DFT results

With DFT (r2SCAN), we obtain for Ni2InSn3 (P42/mcm) a ρ_calc of 8.223 g cm⁻³, an average nearest-neighbour interatomic distance of 2.672 angstrom, an a-axis lattice constant of 6.186 angstrom and a lattice parameter c of 6.209 angstrom.
Calculations on Ba4SbAsBr2 (I-4m2) with DFT (r2SCAN) yield a ρ_calc of 4.633 g cm⁻³, an average nearest-neighbour interatomic distance of 3.329 angstrom, an a-axis lattice constant of 6.810 angstrom, a lattice parameter c of 14.00 angstrom and an average distance from the Ba site to its 6 nearest neighbors of 3.441 angstrom.
With r2SCAN+D3(BJ), we obtain for Hf2NbTe6 (P-31c) a ρ_calc of 7.721 g cm⁻³, an average nearest-neighbour interatomic distance of 2.835 angstrom, an a-axis lattice constant of 6.683 angstrom and a lattice parameter c of 13.52 angstrom.
With HSE06+D3, we obtain for C6H9N3Te2 (P21) a ρ_calc of 2.502 g cm⁻³, an average nearest-neighbour interatomic distance of 1.215 angstrom, an a-axis lattice constant of 7.145 angstrom, a cell length b of 6.535 angstrom, a lattice parameter c of 10.76 angstrom and a lattice angle β of the conventional cell of 92.41 deg.
Calculations on C2H12In2N2 (P21/c) with r2SCAN+D3(BJ) yield a ρ_calc of 2.534 g cm⁻³, an average nearest-neighbour interatomic distance of 1.285 angstrom, an a-axis lattice constant of 5.017 angstrom, a cell length b of 7.243 angstrom and an average distance from the In site to its 2 nearest neighbors of 1.751 angstrom.
With DFT (r2SCAN), we obtain for FeB2 (iron diboride) (Pmmn) a ρ_calc of 5.657 g cm⁻³, an average nearest-neighbour interatomic distance of 1.876 angstrom, an a-axis lattice constant of 2.767 angstrom, a cell length b of 4.392 angstrom, a lattice parameter c of 3.742 angstrom and an average distance from the Fe site to its 8 nearest neighbors of 2.060 angstrom.
With DFT (PBEsol), we obtain for ordered Sc0.4In0.2Ga0.4N (P-1) (P-1 ordered phase, 44% dissimilar pairs) a ρ_calc of 6.372 g cm⁻³, an average nearest-neighbour interatomic distance of 2.127 angstrom, an a-axis lattice constant of 5.368 angstrom, a cell length b of 5.430 angstrom and a lattice parameter c of 8.179 angstrom.
Calculations on Cd2BiPO6 (Cmc21) with hybrid DFT (HSE06) yield a ρ_calc of 6.868 g cm⁻³, an average nearest-neighbour interatomic distance of 1.880 angstrom, an a-axis lattice constant of 8.599 angstrom, a cell length b of 11.39 angstrom, a lattice parameter c of 5.539 angstrom and an average distance from the Cd site to its 7 nearest neighbors of 2.471 angstrom.
With DFT (r2SCAN), we obtain for MoPd3Ni (C2/c) a ρ_calc of 11.19 g cm⁻³, an average nearest-neighbour interatomic distance of 2.652 angstrom, an a-axis lattice constant of 4.709 angstrom, a cell length b of 13.54 angstrom, a lattice parameter c of 4.712 angstrom and a lattice angle β of the conventional cell of 110.5 deg.
With DFT (r2SCAN), we obtain for Ta6HfRu (Cmmm) a ρ_calc of 15.91 g cm⁻³ and an average nearest-neighbour interatomic distance of 2.815 angstrom.
With DFT (r2SCAN), we obtain for ordered Sr0.5Ca0.5AuIn (P-3m1) a ρ_calc of 8.070 g cm⁻³, an average nearest-neighbour interatomic distance of 2.992 angstrom, an a-axis lattice constant of 4.839 angstrom, a lattice parameter c of 7.623 angstrom and an average distance from the In site to its 3 nearest neighbors of 2.794 angstrom.
With r2SCAN+rVV10, we obtain for Sn3Br8 (P21/c) a ρ_calc of 4.774 g cm⁻³, an average nearest-neighbour interatomic distance of 2.662 angstrom, an a-axis lattice constant of 7.489 angstrom, a cell length b of 6.880 angstrom, a lattice parameter c of 14.48 angstrom and a lattice angle β of the conventional cell of 111.9 deg.